{"compound": "NaMg₄", "space_group": "P2₁/m, monoclinic", "method": "r2SCAN", "magnetic moment per atom [Bohr magnetons per atom]": 0.00}
{"compound": "2H-NbS₂", "system": "scheme: MBD-FI, parts: layers", "method": "HSE06+MBD-FI (on r2SCAN+rVV10's structures)", "exfoliation energy E_exf from HSE06 with the MBD-FI dispersion correction [meV/Å^2]": 21.2}
{"compound": "Mn4NH3", "space_group": "Pm-3m", "system": "double counting: fixed, bands: pbesol, kelvin: 600", "method": "PBEsol+DMFT at 600 K with a fixed double counting, paramagnetic", "DMFT-calculated electronic gap of the paramagnet [eV]": 0.0, "largest long-lived local moment of the paramagnet along a single axis from dynamical mean-field theory [Bohr magnetons]": 3.25, "largest DMFT instantaneous on-site magnetic moment (z component) [Bohr magnetons]": 3.47}
{"compound": "Al6O8(O2)", "space_group": "C2/m", "method": "r2SCAN+rVV10", "mean atomic volume [Å³/atom]": 9.2}
{"compound": "Cr2ZrO4", "space_group": "I41/a", "method": "HSE06", "calculated E_gap [eV]": 2.35}
{"compound": "Hf₂ZrNi₉", "space_group": "P6₃/mmc, hexagonal", "system": "(0001) surface, no spin", "method": "r2SCAN", "vacuum work function [eV]": 4.76}
{"compound": "Y₂Ni₂S₅", "space_group": "Cmc2₁, orthorhombic", "method": "r2SCAN", "ρ [g/cm^3]": 4.67, "formation energy ΔEcp relative to the most competing phases [meV atom⁻¹]": 86, "cohesive energy [eV atom⁻¹]": 5.06}
{"compound": "YNiO₂", "space_group": "C2/m, monoclinic", "system": "double counting: following, bands: r2scan, kelvin: 600", "method": "r2SCAN+DMFT at 600 K with no U on the anions", "magnetic-ion contribution to the states at the poorer edge of the DMFT gap (0 if there is no gap or a wide band sets it) [%]": 65}